Computed values

Formula  Symmetry  System  Functional  Surface energy [J/m2]
orthorhombic La2Pd4Ga3  #64  (041) surface  DFT (r2SCAN)  1.06